{"formula": "trigonal In2Al2P3As", "sg": "P3m1", "xc": "LDA", "cell volume per atom [Å³/atom]": 23}